DFT results

KBaBiWO<sub>6</sub> (space group F-43m); DFT-r2SCAN; formation energy -2.3 eV per atom
ThB<sub>2</sub>O<sub>5</sub> (space group C2/c); DFT-r2SCAN; formation energy -3.2 eV per atom